First-principles data

Q: What does r2SCAN+SOC give for V2Mg2BaO8 (R-3)?
A: The VB spin splitting is 0.00 meV, the valence-band spin-splitting strength α_v is 0.00 eV Å, the conduction band spin-splitting energy is 0.00 meV and the linear spin-splitting coefficient of the conduction band is 0.00 eV Å.

Task: estimate the r²SCAN result for Co3Zr2 (Immm).
Answer: cell volume per atom 15.4 Å³/atom

Q: What does HSE06 give for TaLiNa2S4 (P-42m)?
A: The calculated bandgap energy is 4.16 eV.

Task: estimate the r2SCAN+rVV10 result for Cu3BaTe3 (P63/m).
Answer: absolute value of the nuclear quadrupole coupling constant of copper 3.19 MHz, max. NQR freq. (Cu) 1.79 MHz, principal EFG component V_zz at the Te site 13.6 ×10²¹ V/m² and (V_xx − V_yy)/V_zz at the Te site 0.71